Simulation summary

PET-MAD (a learned potential, unrelaxed) run on substitutional Se on Si site 10 (5 Ti and 4 Si neighbors) in the film of the amorphous Ti0.50Si0.50/Si contact (sample 24) finished: segregation energy from the bulk = -0.835 eV
PET-MAD (a learned potential, unrelaxed) run on S_Ge at the a-Ti0.33(Si,Ge)0.67/Si0.5Ge0.5 contact (plane 2, site 4, 2 Ge + 2 Si neighbours, sample 2) finished: segregation energy from the bulk = -0.753 eV